Calculated properties

With r²SCAN on r²SCAN+rVV10 geometries, we obtain for a surface Cu atom (bonded to 9 Cu, and to 2 C of the adsorbate; 0.1 Å above the adsorbate-free surface's top heavy atom) beside reacted MgCp2 (split into C5H5Mg (on Cu) and C5H5 (on Cu)) on uncovered (111) face of copper (surface concentration Γ = 1.14 nm⁻²) (remark: other products may be lower) a ground-state partial charge on Cu from Bader analysis of 0.12 e and a Bader charge of Cu with the core hole (hole charge included) of 0.61 e.
Calculations on single Cu atom on suspended 1H-MoS2 monolayer with a nearest opposite-face pair of S vacancies at 6% biaxial tension (at its final position after adsorption) with r²SCAN+rVV10 yield a Bader charge on the Cu atom of -0.09 e, a Hirshfeld moment on Cu of 0.06 μ_B, a total spin moment M_tot of 1 μ_B and a nearest-neighbor Cu–Mo distance of 2.57 Å.
With r2SCAN, we obtain for an Cu atom inserted into amorphous Ta50Si20N30 (largest-void insertion with ionic relaxation, mean of the per-site values) (remark: a learned potential made the glass) a Bader effective charge of Cu at the easiest hop's saddle, positive for electron loss of -0.49 e, a volume assigned to copper by Bader partitioning at the transition state of the lowest-activation-energy hop of 14.1 Å³, a magnetic moment of Cu at the saddle point of the lowest-barrier hop of 0.0 μ_B and a nearest-neighbour distance of Cu at the saddle point of the lowest-barrier hop of 2.27 Å.
With r2SCAN, we obtain for Cu on Cd's site at the coherent twin boundary on (111) in CdTe (F-43m) (a rotation twin, charge -1) a Bader charge of Cu at the site nearest the fault plane of 0.26 e, a nearest-neighbour distance of Cu at the site closest to the fault plane of 2.61 Å, a Bader charge of Cu far from the fault of 0.25 e and a nearest-neighbor distance of Cu far from the fault of 2.608 Å.
With r2SCAN, we obtain for an Cu atom inserted into amorphous WO3 (net charge +2, mean of the cells) (remark: a learned potential made the glass) a Cu Bader charge, initial configuration of migration of 1.36 e, a total magnetic moment in the initial state of migration of 1 μ_B, a closest-atom distance from Cu at the starting site for migration of 1.85 Å and a strain energy of the glass in the initial state of migration of 1.08 eV.
With r2SCAN, we obtain for a Cu interstitial defect in cubic tungsten mononitride (#221) a Bader charge on Cu of 0.83 e, a Cu magnetic moment of 0.0 μ_B, a relaxation volume ΔV_rel of 6.4 Å³ and a shortest Cu-N interatomic distance of 2.10 Å.
Calculations on an Cu atom inserted into amorphous LaAlO3 (q = +2, ensemble mean over amorphous models, lowest-energy site in each) with r2SCAN (remark: a learned potential made the glass) yield a Bader charge on the Cu atom of 1.08 e and a total spin moment M_tot of 1 μ_B.
Calculations on interstitial Cu in Nb2N (P-31m) with r2SCAN yield a Bader charge on Cu of -0.84 e, a Cu magnetic moment of 0.0 μ_B, a relaxation volume ΔV_rel of 10.9 Å³, a shortest Cu-Nb interatomic distance of 2.36 Å and a shortest Cu-N interatomic distance of 2.57 Å.
Calculations on an Cu atom inserted into amorphous La2O3 (net charge +1, mean of the cells) with r2SCAN (remark: a learned potential made the glass) yield a Cu Bader charge, initial configuration of migration of 0.50 e, a total magnetic moment in the initial state of migration of 0 μ_B, a closest-atom distance from Cu at the starting site for migration of 1.79 Å and a strain energy of the glass in the initial state of migration of -0.32 eV.
With r2SCAN, we obtain for an Cu atom inserted into amorphous Sc2O3 (net charge +1, mean of the cells) (remark: a learned potential made the glass) a QTAIM charge of Cu at the transition state of migration of 0.63 e, a N↑ − N↓ at the saddle point of migration of 0 μ_B, a nearest-neighbor distance of Cu at the transition state of migration of 1.87 Å and a strain energy of the amorphous host at the migration saddle point of 1.50 eV.
Calculations on interstitial copper at a double Shockley-type stacking fault on (0001), (6,2) in Zhdanov notation, in hexagonal silicon carbide (#186) (4H, Zhdanov sequence towards the Si face, q = +1) with r²SCAN (VASP) yield a Bader charge of Cu at the lowest-energy site in or adjacent to the fault of 0.3 e, a minimum Cu–C separation for the most stable site at or adjacent to the fault of 1.962 Å, a Bader charge of Cu far from the fault of 0.3 e and a shortest Cu–C bond length far from the fault of 1.963 Å.
Calculations on an Cu atom inserted into amorphous W36Si14N50 (largest-void insertion with ionic relaxation, mean of the per-site values) with r2SCAN (remark: a learned potential made the glass) yield a QTAIM charge of Cu at the equilibrium position of 0.52 e, a Bader volume of Cu at its equilibrium site of 13.1 Å³, a local moment on the Cu atom at its resting site of 0.0 μ_B and a shortest Cu–X distance (X = any atom), relaxed geometry of 1.97 Å.
Calculations on interstitial Cu in IrO2 (P42/mnm) with r2SCAN (remark: a structure wasn't relaxed in its final electronic state) yield a Bader charge on Cu of 0.90 e, a Cu magnetic moment of 0.0 μ_B, a relaxation volume ΔV_rel of 9.6 Å³, a shortest Cu-O interatomic distance of 1.96 Å and a shortest Cu-Ir interatomic distance of 2.49 Å.
With r²SCAN+rVV10, we obtain for one Cu atom on free-standing graphene with a single C vacancy (where it lands) a Bader charge on the Cu atom of 0.61 e, a Hirshfeld moment on Cu of 0.31 μ_B, a total spin moment M_tot of 1 μ_B and a nearest-neighbor Cu–C distance of 1.85 Å.